Y6Ga2N [Fm-3m]; r2SCAN; density 5.29 g/cm³; energy above competing phases 122 meV/atom; cohesive energy 4.59 eV/atom; states at Fermi level 0.67 per eV per atom